First-principles data

a single Al adatom on monolayer MoS2 under 3% of biaxial tension
functional: transition-state theory on PBEsol with r²SCAN+rVV10's prefactor
remark: the same calculation in r2SCAN+rVV10 missed its lab check on barriers
hopping rate per path in the easiest direction at 25 °C: 3.2e+07 s⁻¹
hopping rate per path in the easiest direction at 100 °C: 3.4e+08 s⁻¹
hopping rate per path in the easiest direction at 250 °C: 5.1e+09 s⁻¹
hopping rate per path in the easiest direction at 400 °C: 2.3e+10 s⁻¹

amorphous ternary oxide containing indium and zinc in a mole ratio of 1 to 5, Zn atom (bonded to 4 O; 2.64 Å from the defect) at an O vacancy holding one H (charge -1; as H on metal; the missing O was bonded to 4 Zn; nearest metals Zn at 1.7 Å, Zn at 1.8 Å, Zn at 1.9 Å, Zn at 2.1 Å and Zn at 3.2 Å)
functional: LAK on r²SCAN geometries
remark: such values missed their lab check; a learned potential made the glass; it may ionize in a larger cell; metals trap two of the electrons, and in HSE06 such forms are almost never as stable as charge +1
nuclear quadrupole coupling constant C_Q of ⁶⁷Zn: 17.3 MHz

bixbyite In2O3 in Ia-3, cubic, Ir atom occupying an In lattice site (Ir_In), 6-fold O-coordinated In site, mean distance 2.18 Å, total magnetic moment 2 μB for q = +2 and 1 μB for q = +1
functional: DD-r²SCAN
remark: such values missed their lab check
Franck–Condon shift dFC in charge state +2, from the geometry of charge state +1: 0.76 eV
mean number of phonons emitted (Huang–Rhys factor) on relaxing in charge state +2 from the charge +1 geometry: 16
effective phonon frequency ħΩ for charge state +2 in the +2/+1 configuration coordinate diagram: 41 meV
Franck–Condon shift dFC in charge state +1, from the geometry of charge state +2: 0.86 eV
mean number of phonons emitted (Huang–Rhys factor) on relaxing in charge state +1 from the charge +2 geometry: 18
effective phonon frequency ħΩ for charge state +1 in the +2/+1 configuration coordinate diagram: 42 meV

Sn(OH)3-OIn(OH)2(H2O) cluster (model of an In-, Ga-, Zn- or Sn-based oxide such as IGZO or ITO) undergoing Sn-O bond cleavage by H3PO4 in aqueous solution, 3 extra explicit H2O, [etchant] = 1 M, incoming ligand coordinates to the metal first
functional: ωB97M-V/SMD//B3LYP-D4
remark: this method missed its lab check; in ωB97M-V/SMD it lies below a neighboring minimum, so is no barrier from that side; includes the metal's uptake of water; the metal may hold too few waters; forms with a further bridge, which can be much lower, were left out
ΔG of TS2 vs. separated reactants (H transfer, 25 °C): -108.8 kJ mol⁻¹

amorphous ternary oxide containing gallium and zinc in a mole ratio of 5 to 1, O atom (neighbours Ga at 1.82 Å (which has 4 O), Ga at 1.86 Å (3 O), Zn at 1.95 Å (3 O); 2.93 Å from the defect) at an O vacancy (charge 0; the missing O was bonded to 3 Ga; nearest metals Ga at 1.4 Å, Ga at 1.6 Å, Ga at 2.6 Å, Ga at 3.3 Å and Ga at 3.3 Å)
functional: r²SCAN with half a core hole
remark: such values missed their lab check; a learned potential made the glass; includes a lasting rearrangement of the glass
ΔE_onset (O K-edge XAS, relative to the same atom without the defect): -0.32 eV
O K-edge XAS spectral centroid relative to that of the same atom in the absence of the defect: 0.18 eV

one Cd atom on free-standing monolayer 1H-WS2 with two neighbouring empty S columns
functional: rev-vdW-DF2 on r²SCAN+rVV10 geometries
remark: the same calculation in r2SCAN+rVV10 missed its lab check
−ΔE_ads at the most stable site, relative to the free atom: 0.17 eV
penetration transition-state energy vs. free atom: 3.00 eV
energy change from an adatom on the pristine sheet to the most stable site: -0.01 eV
transition-state energy for passing through the sheet, relative to an adatom on the pristine sheet: 3.17 eV

hexagonal TaN in P-6m2, hexagonal, Ar_i migration, equilibrium configuration Ar replacing N (host N ejected), highest transition state on the [001] path, Ar with 3 N and 6 Ta nearest neighbours
functional: DFT-r2SCAN
q_Bader(Ar): -0.57 e
QTAIM atomic basin volume of Ar: 10.4 Å3

gaseous SiF3(iPr-amd), name: (N,N'-diisopropylacetamidinato)trifluorosilane
functional: G0W0@ωB97X-D3(BJ)//ωB97X-D3(BJ)
remark: not checked against measurements
binding energy of occupied level 32, counted from the highest, with levels of like energy grouped: 30.5 eV
binding energy of occupied level 33, counted from the highest, with levels of like energy grouped: 35.8 eV
binding energy of occupied level 34, counted from the highest, with levels of like energy grouped: 36.8 eV

pristine (110) facet of Cu, ordered monolayer of the phosphonic acid C4H11O3P (R-PO(OH)2 → RPO3H* + ½ H2, R = butyl), molecular coverage 4.46 nm⁻², 2 per periodic cell
functional: rev-vdW-DF2
remark: this kind of calculation missed its lab check; such changes were mostly too negative; a thicker slab binds a little more weakly
work function change upon coating: -0.51 eV

oxidative addition RhCl3(g) + CH4(g) → RhH(CH3)Cl3(g)
functional: r²SCAN-D4//ωB97X-D3(BJ)
remark: the same calculation in ωB97M-V missed its lab check on activation energies; a ground state's spin is unsure; a lower saddle may exist
enthalpy of activation at 298 K (triplet pathway, from separated reactants): 47.3 kJ mol⁻¹

Hf(NEtMe)4 adsorbed on Ge(100)-(2×1), with one Cl on each dimer atom, molecular adsorption, coverage 0.39 nm⁻²
functional: r²SCAN+rVV10
remark: the gap nearly closes, so it's sensitive to the cell and method; at best metastable, as a reacted form is lower in r2SCAN+rVV10
closest nonbonded contact between adsorbate Hf and surface Cl: 3.75 Å
largest change in d(Hf–N) from the free to the adsorbed molecule: 0.019 Å

hydroxylated α-cristobalite SiO2(101) (single silanols, 4.9 OH/nm²), band of the Si-O stretch of OH bonded to Si (mixed with the bend of OH bonded to Si; motion of the slab's own bonds; the higher in wavenumber of 2 such; 4 modes per cell) at the reacting site after the step O-H* + Si(nPr)(OMe)3 → O-Si(nPr)(OMe)2* + MeOH, simulation cell of 1.6 nm²
functional: r²SCAN+rVV10
remark: not checked against measurements; the product may have lower forms
infrared intensity I⊥ (per cell, field perpendicular to the surface plane): 190 km/mol